Ag3AuIn8 (space group I4122); BEEF-vdW (remark: doubtful); density of states within about 0.4 eV of the Fermi energy 0.364 states/eV per atom
Co1 Ge1 Ru1 Zr1 (space group P4/nmm); DFT-r2SCAN; density of states within about 0.4 eV of the Fermi energy 0.510 states/eV per atom; energy relative to the ordered F-43m structure 10.06 meV/atom
PtNiSi2 (space group Pm), +1.6% biaxial strain in the (001) plane; WC; density of states within about 0.4 eV of the Fermi energy 0.280 states/eV per atom
PtFe6Ni7 (space group P4/mmm), at 1.5 GPa; DFT-r2SCAN; density of states within about 0.4 eV of the Fermi energy 0.733 states/eV per atom; spin polarization around the Fermi energy -57.00 %; largest single-site spin moment (m<sub>max</sub>) 2.965 μB
Cd5 S7 Sn2 (space group C2/m), at 2 GPa; DFT-PBEsol; density of states within about 0.4 eV of the Fermi energy 0.121 states/eV per atom
Sn (space group Cmcm), -3% biaxial strain in the (001) plane; DFT (LDA); density of states within about 0.4 eV of the Fermi energy 0.117 states/eV per atom
Co2 Ir1 Pt2 (space group P4/n); DFT-PBEsol; density of states within about 0.4 eV of the Fermi energy 1.282 states/eV per atom; spin polarization around the Fermi energy -13.84 %; largest single-site spin moment (m<sub>max</sub>) 1.620 μB
Hf1 Mg3 Rh8 (space group P3m1); rev-vdW-DF2; density of states within about 0.4 eV of the Fermi energy 0.727 states/eV per atom